{"compound": "gas-phase ligand-exchange reaction TaF5 + SiH2Cl2 → TaClF4 + SiH2ClF", "method": "transition-state theory with Eckart tunneling on PW6B95-D3(BJ)//ωB97X-D3(BJ)", "remark": "not checked against measurements", "log₁₀ of the rate coefficient in cm³ molecule⁻¹ s⁻¹ at 100 °C in the high-pressure limit": -19.2, "log₁₀ of the rate coefficient in cm³ molecule⁻¹ s⁻¹ at 200 °C in the high-pressure limit": -18.2, "log₁₀ of the rate coefficient in cm³ molecule⁻¹ s⁻¹ at 300 °C in the high-pressure limit": -17.6, "log₁₀ of the rate coefficient in cm³ molecule⁻¹ s⁻¹ at 400 °C in the high-pressure limit": -17.1}
{"compound": "the gas-phase ligand exchange MoF6 + Al(C2H5)3 → Mo(C2H5)F5 + Al(C2H5)2F", "method": "transition-state theory with Eckart tunneling on r²SCAN-D4//ωB97X-D3(BJ)", "remark": "not checked against measurements", "log₁₀ of the rate coefficient in cm³ molecule⁻¹ s⁻¹ at 100 °C in the high-pressure limit": -12.5, "log₁₀ of the rate coefficient in cm³ molecule⁻¹ s⁻¹ at 200 °C in the high-pressure limit": -13.0, "log₁₀ of the rate coefficient in cm³ molecule⁻¹ s⁻¹ at 300 °C in the high-pressure limit": -13.4, "log₁₀ of the rate coefficient in cm³ molecule⁻¹ s⁻¹ at 400 °C in the high-pressure limit": -13.6}
{"compound": "gas-phase reaction Si(CH3)2(N(CH3)2)2 + Si(CH3)(OSiH3)3 → Si(CH3)3(N(CH3)2) + Si(OSiH3)3(N(CH3)2)", "system": "second reactant: a molecular model of a methyl; surface modeled: a low-k organosilicate", "method": "transition-state theory with Eckart tunneling on ωB97M-V//ωB97X-D3(BJ)", "remark": "not checked against measurements", "log₁₀ of the rate coefficient in cm³ molecule⁻¹ s⁻¹ at 100 °C in the high-pressure limit": -50.8, "log₁₀ of the rate coefficient in cm³ molecule⁻¹ s⁻¹ at 200 °C in the high-pressure limit": -44.0, "log₁₀ of the rate coefficient in cm³ molecule⁻¹ s⁻¹ at 300 °C in the high-pressure limit": -39.5, "log₁₀ of the rate coefficient in cm³ molecule⁻¹ s⁻¹ at 400 °C in the high-pressure limit": -36.3}
{"compound": "gas-phase reaction Hf(CH3)2Cp2 + SiH3NHSiH3 → Hf(N(SiH3)2)(CH3)2Cp + CpH", "system": "second reactant: a molecular model of an imide bridge; surface modeled: silicon nitride", "method": "transition-state theory with Eckart tunneling on PW6B95-D3(BJ)//ωB97X-D3(BJ)", "remark": "not checked against measurements", "log₁₀ of the rate coefficient in cm³ molecule⁻¹ s⁻¹ at 100 °C in the high-pressure limit": -34.0, "log₁₀ of the rate coefficient in cm³ molecule⁻¹ s⁻¹ at 200 °C in the high-pressure limit": -30.3, "log₁₀ of the rate coefficient in cm³ molecule⁻¹ s⁻¹ at 300 °C in the high-pressure limit": -27.8, "log₁₀ of the rate coefficient in cm³ molecule⁻¹ s⁻¹ at 400 °C in the high-pressure limit": -26.0}
{"compound": "gas-phase ligand-exchange reaction SiCl4 + AlH(CH3)2 → SiHCl3 + Al(CH3)2Cl", "method": "transition-state theory with Eckart tunneling on r²SCAN-D4//ωB97X-D3(BJ)", "remark": "not checked against measurements; overstated, as the saddle lies below the reactants", "log₁₀ of the rate coefficient in cm³ molecule⁻¹ s⁻¹ at 100 °C in the high-pressure limit": -14.6, "log₁₀ of the rate coefficient in cm³ molecule⁻¹ s⁻¹ at 200 °C in the high-pressure limit": -14.6, "log₁₀ of the rate coefficient in cm³ molecule⁻¹ s⁻¹ at 300 °C in the high-pressure limit": -14.6, "log₁₀ of the rate coefficient in cm³ molecule⁻¹ s⁻¹ at 400 °C in the high-pressure limit": -14.5}
{"compound": "gas-phase insertion MoH2Cp2 + SiCl2 → MoH(SiHCl2)Cp2", "method": "transition-state theory with Eckart tunneling on PW6B95-D3(BJ)//ωB97X-D3(BJ)", "remark": "the same calculation in ωB97M-V missed its lab check on rates; part of the path wasn't followed, so the barrier may be higher; may be far slower at low pressure", "log₁₀ of the rate coefficient in cm³ molecule⁻¹ s⁻¹ at 100 °C in the high-pressure limit": -16.1, "log₁₀ of the rate coefficient in cm³ molecule⁻¹ s⁻¹ at 200 °C in the high-pressure limit": -15.8, "log₁₀ of the rate coefficient in cm³ molecule⁻¹ s⁻¹ at 300 °C in the high-pressure limit": -15.6, "log₁₀ of the rate coefficient in cm³ molecule⁻¹ s⁻¹ at 400 °C in the high-pressure limit": -15.5}
{"compound": "gas-phase reaction H2O + Si(OCH3)(OSiH3)3 → Si(OH)(OSiH3)3 + CH3OH", "system": "second reactant: a molecular model of a methoxy group; surface modeled: silica", "method": "transition-state theory with Eckart tunneling on r²SCAN-D4//ωB97X-D3(BJ)", "remark": "not checked against measurements", "log₁₀ of the rate coefficient in cm³ molecule⁻¹ s⁻¹ at 100 °C in the high-pressure limit": -52.3, "log₁₀ of the rate coefficient in cm³ molecule⁻¹ s⁻¹ at 200 °C in the high-pressure limit": -44.3, "log₁₀ of the rate coefficient in cm³ molecule⁻¹ s⁻¹ at 300 °C in the high-pressure limit": -39.0, "log₁₀ of the rate coefficient in cm³ molecule⁻¹ s⁻¹ at 400 °C in the high-pressure limit": -35.3}
{"compound": "addition reaction MoO2I2 + H2 → MoH(O)(OH)I2 in the gas phase", "method": "transition-state theory with Eckart tunneling on r²SCAN-D4//ωB97X-D3(BJ)", "remark": "not checked against measurements; may be far slower at low pressure", "log₁₀ of the rate coefficient in cm³ molecule⁻¹ s⁻¹ at 100 °C in the high-pressure limit": -34.5, "log₁₀ of the rate coefficient in cm³ molecule⁻¹ s⁻¹ at 200 °C in the high-pressure limit": -30.0, "log₁₀ of the rate coefficient in cm³ molecule⁻¹ s⁻¹ at 300 °C in the high-pressure limit": -26.9, "log₁₀ of the rate coefficient in cm³ molecule⁻¹ s⁻¹ at 400 °C in the high-pressure limit": -24.7}
{"compound": "gas-phase reaction Hf(N(CH3)2)3Cp + SiH3OH → Hf(N(CH3)2)2(OSiH3)Cp + HN(CH3)2", "system": "second reactant: a molecular model of a lone silanol, in its smallest model; surface modeled: silica", "method": "transition-state theory with Eckart tunneling on ωB97M-V//ωB97X-D3(BJ)", "remark": "not checked against measurements; overstated, as the saddle lies below the reactants", "log₁₀ of the rate coefficient in cm³ molecule⁻¹ s⁻¹ at 100 °C in the high-pressure limit": -12.6, "log₁₀ of the rate coefficient in cm³ molecule⁻¹ s⁻¹ at 200 °C in the high-pressure limit": -13.4, "log₁₀ of the rate coefficient in cm³ molecule⁻¹ s⁻¹ at 300 °C in the high-pressure limit": -13.8, "log₁₀ of the rate coefficient in cm³ molecule⁻¹ s⁻¹ at 400 °C in the high-pressure limit": -14.1}
{"compound": "gas-phase silylation Rh(acac)(cod) + SiH4 → Rh(SiH3)(cod) + Hacac", "system": "Hacac: acetylacetone (enol), acac: acetylacetonate, cod: 1,5-cyclooctadiene", "method": "transition-state theory with Eckart tunneling on ωB97M-V//ωB97X-D3(BJ)", "remark": "not checked against measurements", "log₁₀ of the rate coefficient in cm³ molecule⁻¹ s⁻¹ at 100 °C in the high-pressure limit": -27.7, "log₁₀ of the rate coefficient in cm³ molecule⁻¹ s⁻¹ at 200 °C in the high-pressure limit": -24.4, "log₁₀ of the rate coefficient in cm³ molecule⁻¹ s⁻¹ at 300 °C in the high-pressure limit": -22.3, "log₁₀ of the rate coefficient in cm³ molecule⁻¹ s⁻¹ at 400 °C in the high-pressure limit": -20.8}
{"compound": "gas-phase ligand-exchange reaction IrF6 + SiH3N(CH3)2 → Ir(N(CH3)2)F5 + SiH3F", "method": "transition-state theory with Eckart tunneling on PW6B95-D3(BJ)//ωB97X-D3(BJ)", "remark": "not checked against measurements; in ωB97M-V at 300 °C it's limited by collisions, so only an upper bound; needs a change of spin, so may be far slower; overstated, as the saddle lies below the reactants; strong spin-orbit coupling is left out", "quartet-channel log₁₀[k_HPL/(cm³ molecule⁻¹ s⁻¹)] at 100 °C": -9.5, "quartet-channel log₁₀[k_HPL/(cm³ molecule⁻¹ s⁻¹)] at 200 °C": -9.5, "quartet-channel log₁₀[k_HPL/(cm³ molecule⁻¹ s⁻¹)] at 300 °C": -9.5, "quartet-channel log₁₀[k_HPL/(cm³ molecule⁻¹ s⁻¹)] at 400 °C": -9.6}
{"compound": "gas-phase ligand-exchange reaction SiH2I2 + AlH3 → SiH3I + AlH2I", "method": "transition-state theory with Eckart tunneling on r²SCAN-D4//ωB97X-D3(BJ)", "remark": "not checked against measurements; overstated, as the saddle lies below the reactants", "log₁₀ of the rate coefficient in cm³ molecule⁻¹ s⁻¹ at 100 °C in the high-pressure limit": -12.2, "log₁₀ of the rate coefficient in cm³ molecule⁻¹ s⁻¹ at 200 °C in the high-pressure limit": -12.5, "log₁₀ of the rate coefficient in cm³ molecule⁻¹ s⁻¹ at 300 °C in the high-pressure limit": -12.6, "log₁₀ of the rate coefficient in cm³ molecule⁻¹ s⁻¹ at 400 °C in the high-pressure limit": -12.7}